Within ωB97M-V/SMD//B3LYP-D4, the transition state in the aqueous oxidation of the Si-H bond of Si(OSiH3)2(SiH3)-H (a cluster model of silicon's native oxide) by H2O2 with HCl (3 further explicit waters, etchant at 1 mol/L, its parts already together, one-step oxidation; at this point: Si-O forms, H-O forms, Si-H breaks, O-O breaks and 2 H transfers) is found to have a Si–H(leaving group) Wiberg bond index of 0.63, an IAO charge on the central Si atom of 1.28 e, an IAO charge on the leaving H of -0.14 e and a Wiberg bond index (WBI) for the incipient Si–O bond of 0.48.

Within ωB97M-V/SMD//B3LYP-D4, the second transition state in the aqueous oxidation of the Si-H bond of SiH(SiH3)(OH)-H (a cluster model of silicon) by H2O2 (3 further explicit waters, etchant at 1 mol/L, multistep oxidation; at this point: H-O forms, Si-H breaks, O-O breaks and H transfer) is found to have a Si–H(leaving group) Wiberg bond index of 0.57, an IAO charge on the central Si atom of 1.00 e and an IAO charge on the leaving H of -0.20 e.

Within ωB97M-V/SMD//B3LYP-D4, the second transition state in the aqueous cleavage of the Si-H bond of Si(SiH3)F2-H (a cluster model of silicon) by water (helped by H3PO4) (3 further explicit waters, etchant at 1 mol/L, associative path; at this point: Si-H breaks and H transfer) is found to have a Si–H(leaving group) Wiberg bond index of 0.40, an IAO charge on the central Si atom of 1.50 e and an IAO charge on the leaving H of -0.28 e.